Within r2SCAN+U+rVV10, NiHfBr6 in P-31c is found to have a Ni spin moment magnitude (with SOC) of 1.63 μB.
Ti3CrIr12 in P4/mmm was studied in DFT (r2SCAN), where its Cr spin moment magnitude (with SOC) equals 2.03 μB.
Li2Cu2TiTe4 in C2/m was studied in r2SCAN+rVV10, where its Ti spin moment magnitude (with SOC) equals 0.36 μB.
Rb3Ce3NpS8 in R-3m was studied in r2SCAN+rVV10, where its Ce spin moment magnitude (with SOC) equals 0.94 μB, its Np spin moment magnitude (with SOC) equals 2.86 μB and its total spin mag. moment incl. SO coupling equals 5.83 μB per formula unit.
Within DFT (r2SCAN), Ce2Cu2O2TeSe in P4mm is found to have a Ce spin moment magnitude (with SOC) of 0.92 μB and a total spin mag. moment incl. SO coupling of 1.98 μB per formula unit.
Within DFT (r2SCAN), PbPa2MoO8 in Cmmm is found to have a Mo spin moment magnitude (with SOC) of 1.05 μB.
Within r2SCAN+rVV10, CsLiNpBr6 in P-31c is found to have a Np spin moment magnitude (with SOC) of 2.82 μB.
EuOs4B4 in P4_2/n was studied in DFT (r2SCAN), where its Eu spin moment magnitude (with SOC) equals 6.52 μB, its Os spin moment magnitude (with SOC) equals 0.13 μB and its total spin mag. moment incl. SO coupling equals 5.88 μB per formula unit.